revPBE gives B6Sb5N (space group P31m) an electron effective mass of 0.31 mₑ. PBE+D3(BJ) gives Pb$_{2}$RbCsF$_{6}$ (space group P4/mmm) an electron effective mass of 0.46 mₑ. PBE gives Ti$_{5}$ZrN$_{4}$O$_{6}$ (space group Cm) (biaxially strained by +1% in the (001) plane, cell otherwise fixed) an electron effective mass of 1.32 mₑ. PBEsol predicts that Al$_{4}$PAs$_{2}$Sb (space group Pmm2) ((001) biaxial strain, ε = +1%) has an electron effective mass of 0.27 mₑ. MS2 gives Rb2SiF6 (space group Fm-3m) an electron effective mass of 0.54 mₑ. r2SCAN gives Al$_{4}$ScYN$_{6}$ (space group Cm) ((001) biaxial strain, ε = +1.5%) an electron effective mass of 0.43 mₑ. PBEsol predicts that SnCs$_{2}$GeCl$_{6}$ (space group P4/mmm) (remark: doubtful: the gap is so narrow that the bands may be inverted) has an electron effective mass of 0.12 mₑ. mBJ gives BaSrTi2O6 (space group Amm2) an electron effective mass of 0.99 mₑ. GFN1-xTB (tight binding) gives a two-dimensional (2D) nanosheet of Mo$_{2}$SeS$_{3}$ (uniaxial strain of +2.4% parallel to the shortest primitive vector, no Poisson relaxation) an electron effective mass of 0.53 mₑ. PBE gives In$_{2}$GaBP$_{4}$ (space group Pm) (+3% [010]/[001] shear strain) (remark: doubtful: the gap is so narrow that the bands may be inverted) an electron effective mass of 0.16 mₑ. PBE predicts that In2Ga5P7 (space group R3m) (-1.5% biaxial strain in the (0001) plane) has an electron effective mass of 0.09 mₑ. PBE gives Ca2TiGeO6 (space group P4/mmm) an electron effective mass of 0.42 mₑ. r2SCAN gives 8H-ZnS an electron effective mass of 0.20 mₑ. Experimentally, ZnS (phase not stated) has an electron mass of 0.28 m_e (at Γ). r2SCAN predicts that BaSrHfTiO6 (space group F-43m) has an electron effective mass of 0.69 mₑ. r2SCAN gives a two-dimensional (2D) nanosheet of InS (+1.6% in-plane uniaxial strain perpendicular to the shortest lattice vector) an electron effective mass of 0.25 mₑ. r2SCAN gives TiHfPb$_{2}$O$_{6}$ (space group Fm$\bar{3}$m) (remark: doubtful) an electron effective mass of 0.85 mₑ.